Computed values

compound, space group, case, functional, remark, surface energy σ [J m-2], measured
molybdenum phosphide (11-20), "P-6m2, hexagonal", 8.0-Å-thick slab, GGA-PBE, doubtful: it includes the strain energy of another functional's geometry, 2.50, -
MgBeO2 (11-20), "P3m1, trigonal", 7.5-Å-thick slab, SevenNet-l3i5 (machine-learned potential), -, 0.52, -
Fe5Ni (010), "Cmmm, orthorhombic", 7.8-Å-thick slab, SevenNet-0 (machine-learned potential), -, 1.44, -
Co2NiSi6 (100), "Immm, orthorhombic", 7.6-Å-thick slab, GGA-PBE, -, 1.59, -
double perovskite cesium sodium indium chloride (110), -, 14.8-Å-thick slab, GGA-PBE, doubtful: it includes the strain energy of another functional's geometry, 0.17, -
ZrTiN2 (10-10), "R-3m, rhombohedral", 4.5-Å-thick slab, LDA, doubtful: it includes the strain energy of another functional's geometry, 3.26, -
molybdenum (111), -, 4.6-Å-thick slab, PET-OMAD-S (machine-learned potential), -, 3.28, Mo (Im-3m): mean surface energy = 2.6 J/m²
Mn4Cu (10-11), "R-3m, rhombohedral", 6.4-Å-thick slab, PET-OMat-S (machine-learned potential), -, 2.38, -
wurtzite InP, P63mc, "(10-10) surface, 14.6 Å film", r2SCAN+rVV10, doubtful: it includes the strain energy of another functional's geometry, 0.74, "InP (F-43m): surface energy = 0.86 J/m² (single crystal, (110) face, indentation bend fracture)"
NiCu (001), "P4/nmm, tetragonal", 21.1-Å-thick slab, PET-OMat-S (machine-learned potential), -, 1.67, -
bcc indium (111), -, 8.6-Å-thick slab, GGA-PBEsol, -, 0.46, "In (I4/mmm): mean surface energy = 0.674 J/m² (high temperature, near melting point)"
zinc-blende aluminium phosphide (110), "F-43m, cubic", 9.7-Å-thick slab, PBE+D3, doubtful: it includes the strain energy of another functional's geometry, 1.11, -
TaNbN2 (100), "Amm2, orthorhombic", 13.3-Å-thick slab, GGA-PBE, -, 3.01, -
rock-salt indium(III) nitride (001), "Fm-3m, cubic", 9.3-Å-thick slab, PET-MAD-S 1.6 (machine-learned potential), -, 0.95, -
Si2CGe, P63mc, "(10-10) surface, 14.7 Å film", PBE+D3(BJ), doubtful: it includes the strain energy of another functional's geometry, 0.41, -
HfTiSi4, Amm2, "(010) surface, 3.6 Å film", GGA-PBEsol, doubtful: it includes the strain energy of another functional's geometry, 2.30, -
MoCo2B4, Immm, "(001) surface, 6.2 Å film", GGA-PBEsol, -, 2.74, -
niobium mononitride (110), "I41md, tetragonal", 4.1-Å-thick slab, PW91, doubtful: it includes the strain energy of another functional's geometry, 2.59, -
antifluorite potassium hexabromoplatinate (111), -, 11.5-Å-thick slab, SCAN, doubtful: it includes the strain energy of another functional's geometry, 0.08, -
K2NiF4-type Sr2FeO4 (001), -, 12.4-Å-thick slab, GGA-PBE, -, 0.50, -
Sr2CuO2Br2 (100), "I4/mmm, tetragonal", 8.0-Å-thick slab, LDA, -, 1.07, -
Ti2CSi, Imm2, "(100) surface, 4.4 Å film", LDA, doubtful: it includes the strain energy of another functional's geometry, 2.59, -
fluorite-type platinum dialuminide (110), "Fm-3m, cubic", 8.3-Å-thick slab, MACE-MPA-0 (machine-learned potential), -, 1.14, -
IrO2, Pa-3, "(110) surface, 5.2 Å film", r²SCAN, doubtful: it includes the strain energy of another functional's geometry, 2.16, -
BaSiN2 (001), "Cmce, orthorhombic", 11.3-Å-thick slab, GGA-PBE, -, 1.27, -
Ti2CN (10-10), "R-3m, rhombohedral", 5.2-Å-thick slab, r²SCAN, doubtful: it includes the strain energy of another functional's geometry, 3.85, -
Hg3S2Se, I-4m2, "(100) surface, 4.2 Å film", SevenNet-0 (machine-learned potential), -, 0.06, -
nickel disilicide (111), "Fm-3m, cubic", 12.6-Å-thick slab, WC, doubtful: it includes the strain energy of another functional's geometry, 1.18, -
CoPtNi (11-20), "P3m1, trigonal", 5.2-Å-thick slab, MACE-MPA-0 (machine-learned potential), -, 2.05, -
Au2Ag (010), "Immm, orthorhombic", 4.1-Å-thick slab, PET-OMat-S (machine-learned potential), -, 0.88, -
ZrTiSi2, Pmn21, "(010) surface, 6.8 Å film", r²SCAN, -, 2.50, -
wurtzite zinc telluride (11-20), -, 10.9-Å-thick slab, MACE-MPA-0 (machine-learned potential), -, 0.16, "ZnTe (F-43m): surface energy = 0.56 J/m² ((110) face, fracture energy, fracture experiments)"